Calculated properties

Formula, Space group, Case, Theory, Remark, Result
HfN, "Fm3̄m, #225", "sheared along [110] on (001), cell otherwise free to relax", r2SCAN, -, normal strain εn across the shear plane at γ = 1.4% 0.0 %; normal strain εn across the shear plane at γ = 3.5% 0.0 %; normal strain εn across the shear plane at γ = 7% 0.1 %; normal strain εn across the shear plane at γ = 10.5% 0.2 %; normal strain εn across the shear plane at γ = 14% 0.5 %; normal strain εn across the shear plane at γ = 17.5% 0.9 %
GaAs, F-43m, "ordered alloy with Zn on 1 of 8 Ga sites, neutral Ga7ZnAs8 cell of symmetry F-43m, in shear on (111) along [11-2], other stresses relaxed", r2SCAN, -, normal strain εn across the shear plane at γ = 42% -1.5 %; normal strain εn across the shear plane at γ = 45.5% -1.9 %
Au, "Fm3̄m, #225", "sheared along [11̄0] on (110), cell otherwise free to relax", r2SCAN, -, normal strain εn across the shear plane at γ = 1.4% 0.0 %; normal strain εn across the shear plane at γ = 3.5% -0.1 %; normal strain εn across the shear plane at γ = 7% -0.6 %; normal strain εn across the shear plane at γ = 10.5% -1.3 %; normal strain εn across the shear plane at γ = 12.2% -1.8 %; normal strain εn across the shear plane at γ = 14% -2.2 %
GaN, P63mc, "wurtzite structure, in shear on (11-20) along [0001], other stresses relaxed", r2SCAN, past the first instability in r2SCAN, normal strain εn across the shear plane at γ = 35% -6.3 %; normal strain εn across the shear plane at γ = 36.8% -7.4 %; normal strain εn across the shear plane at γ = 38.5% -8.6 %; normal strain εn across the shear plane at γ = 39.4% -9.6 %
Si, Fd-3m, "in biaxial tension in (111), equal strains in the plane, free along its normal", r2SCAN, -, through-thickness strain at 24% equibiaxial strain -6.2 %
C, "Fd3̄m, #227", "shear plane (111), shear direction [112̄], constant isotropic confining pressure 8 GPa, all other stresses relaxed, stress and strain zeroed after pressurization", r2SCAN, -, normal strain εn across the shear plane at γ = 21% 1.5 %; normal strain εn across the shear plane at γ = 24.5% 1.9 %; normal strain εn across the shear plane at γ = 28% 2.4 %; normal strain εn across the shear plane at γ = 31.5% 2.9 %; normal strain εn across the shear plane at γ = 32.6% 3.0 %; normal strain εn across the shear plane at γ = 33.2% 3.0 %
SiO₂, "P3₁21, #152", "alpha-quartz lattice, isotropic in-plane tensile strain on (112̄0), stress-free in the perpendicular direction", r2SCAN, past the first instability in r2SCAN, through-thickness strain at 26% equibiaxial strain -19.9 %; through-thickness strain at 26.5% equibiaxial strain -20.2 %
MoSi₂, "I4/mmm, #139", "C11b lattice, shear plane (110), shear direction [11̄1], 8 GPa isotropic pressure maintained, all other σij relaxed, σ and ε taken from the pressurized state", r2SCAN, -, normal strain εn across the shear plane at γ = 21% 2.8 %; normal strain εn across the shear plane at γ = 24.5% 3.5 %; normal strain εn across the shear plane at γ = 28% 4.4 %; normal strain εn across the shear plane at γ = 31.5% 4.9 %
InP, "F4̄3m, #216", "sheared along [11̄0] on (110), cell otherwise free to relax", r2SCAN, -, normal strain εn across the shear plane at γ = 1.4% 0.0 %; normal strain εn across the shear plane at γ = 3.5% -0.1 %; normal strain εn across the shear plane at γ = 7% -0.3 %; normal strain εn across the shear plane at γ = 10.5% -0.7 %; normal strain εn across the shear plane at γ = 14% -1.2 %; normal strain εn across the shear plane at γ = 17.5% -1.8 %
Ir, "Fm3̄m, #225", "isotropic in-plane tensile strain, (100) orientation, out-of-plane lattice spacing optimized", r2SCAN, past the first instability in r2SCAN, through-thickness strain at 8% equibiaxial strain -6.2 %; through-thickness strain at 10% equibiaxial strain -8.1 %; through-thickness strain at 11.2% equibiaxial strain -9.3 %; through-thickness strain at 12% equibiaxial strain -10.3 %; through-thickness strain at 12.5% equibiaxial strain -11.2 %; through-thickness strain at 13% equibiaxial strain -12.0 %
Ge, Fd-3m, "in shear on (110) along [1-10], other stresses relaxed", r2SCAN, -, normal strain εn across the shear plane at γ = 21% -2.0 %; normal strain εn across the shear plane at γ = 24.5% -2.7 %; normal strain εn across the shear plane at γ = 28% -3.7 %; normal strain εn across the shear plane at γ = 31.5% -4.8 %; normal strain εn across the shear plane at γ = 35% -6.1 %; normal strain εn across the shear plane at γ = 38.5% -7.6 %
W, Im-3m, "in biaxial tension in (111), equal strains in the plane, free along its normal", r2SCAN, past the first instability in r2SCAN, through-thickness strain at 12% equibiaxial strain -5.9 %; through-thickness strain at 14% equibiaxial strain -6.5 %; through-thickness strain at 16% equibiaxial strain -7.1 %; through-thickness strain at 18% equibiaxial strain -7.7 %; through-thickness strain at 20% equibiaxial strain -8.3 %; through-thickness strain at 22% equibiaxial strain -8.9 %
RuAl, Pm-3m, "in biaxial tension in (110), equal strains in the plane, free along its normal", r2SCAN, "run without spin, though a magnetic state lies lower at the highest stress; past the first instability in r2SCAN", through-thickness strain at 8% equibiaxial strain -5.7 %; through-thickness strain at 10% equibiaxial strain -7.4 %; through-thickness strain at 11.1% equibiaxial strain -8.6 %; through-thickness strain at 12% equibiaxial strain -9.6 %; through-thickness strain at 13% equibiaxial strain -10.8 %; through-thickness strain at 14% equibiaxial strain -12.4 %
Al, Fm-3m, "in shear on (110) along [001], other stresses relaxed", r2SCAN, past the first instability in r2SCAN, normal strain εn across the shear plane at γ = 21% 1.1 %; normal strain εn across the shear plane at γ = 24.5% 1.3 %; normal strain εn across the shear plane at γ = 28% 1.4 %; normal strain εn across the shear plane at γ = 31.5% 1.1 %; normal strain εn across the shear plane at γ = 35% 0.5 %
HfO₂, "P2₁/c, #14", "baddeleyite structure, a < b < c, β = 100°, (011)[100] shear, all other stress components relaxed", r2SCAN, -, normal strain εn across the shear plane at γ = 11.8% 1.2 %
AlAs, "F4̄3m, #216", "sheared along [112̄] on (111), cell otherwise free to relax", r2SCAN, -, normal strain εn across the shear plane at γ = 1.4% 0.0 %; normal strain εn across the shear plane at γ = 3.5% 0.0 %; normal strain εn across the shear plane at γ = 7% 0.0 %; normal strain εn across the shear plane at γ = 10.5% 0.0 %; normal strain εn across the shear plane at γ = 14% 0.0 %; normal strain εn across the shear plane at γ = 17.5% -0.1 %
CoSi2, Fm-3m, "fluorite-type structure, in shear on (001) along [110], other stresses relaxed", r2SCAN, -, normal strain εn across the shear plane at γ = 1.4% 0.0 %; normal strain εn across the shear plane at γ = 3.5% -0.1 %; normal strain εn across the shear plane at γ = 7% -0.3 %; normal strain εn across the shear plane at γ = 10.5% -0.8 %
Ru, "P6₃/mmc, #194", "sheared along [11̄00] on (0001), cell otherwise free to relax", r2SCAN, -, normal strain εn across the shear plane at γ = 17.5% 2.5 %
Ta, "Im3̄m, #229", "shear plane (112), shear direction [1̄1̄1], constant isotropic confining pressure 8 GPa, all other stresses relaxed, stress and strain zeroed after pressurization", r2SCAN, past the first instability in r2SCAN, normal strain εn across the shear plane at γ = 17.5% 0.9 %; normal strain εn across the shear plane at γ = 19.5% 1.1 %; normal strain εn across the shear plane at γ = 21% 1.3 %; normal strain εn across the shear plane at γ = 22.8% 1.4 %; normal strain εn across the shear plane at γ = 24.5% 1.6 %
TiSi2, Fddd, "C54 structure, axes b < a < c, in biaxial tension in (010), equal strains in the plane, free along its normal", r2SCAN, past the first instability in r2SCAN, through-thickness strain at 10% equibiaxial strain -2.8 %; through-thickness strain at 12% equibiaxial strain -3.2 %; through-thickness strain at 14% equibiaxial strain -3.4 %; through-thickness strain at 16% equibiaxial strain -3.7 %; through-thickness strain at 18% equibiaxial strain -3.9 %; through-thickness strain at 20% equibiaxial strain -4.1 %
ZrB₂, "P6/mmm, #191", "AlB₂ structure, sheared on the (101̄1) plane in the [1̄21̄0] direction, all other stresses zero", r2SCAN, -, normal strain εn across the shear plane at γ = 29.8% 15.9 %
SiC, "P6₃mc, #186", "4H polytype, pure shear stress on the (0001) plane in the [11̄00] direction", r2SCAN, -, normal strain εn across the shear plane at γ = 1.4% 0.0 %; normal strain εn across the shear plane at γ = 3.5% 0.0 %; normal strain εn across the shear plane at γ = 7% 0.1 %; normal strain εn across the shear plane at γ = 10.5% 0.2 %; normal strain εn across the shear plane at γ = 14% 0.3 %; normal strain εn across the shear plane at γ = 17.5% 0.5 %
Ti, P63/mmc, "in shear on (0001) along [2-1-10], other stresses relaxed", r2SCAN, "in r2SCAN the structure is unstable, or nearly so, even before it's strained", normal strain εn across the shear plane at γ = 1.4% 0.0 %; normal strain εn across the shear plane at γ = 3.5% 0.0 %; normal strain εn across the shear plane at γ = 7% 0.1 %; normal strain εn across the shear plane at γ = 10.5% 0.2 %; normal strain εn across the shear plane at γ = 14% 0.4 %; normal strain εn across the shear plane at γ = 17.5% 0.4 %